First-principles data

1. Ca4Te3Se (#115): r2SCAN+rVV10 heat of formation -1.73 eV per atom
2. Na3Ti2Si2O8(PO4) (#9): hybrid DFT (HSE06) net magnetization 0.00 μB per atom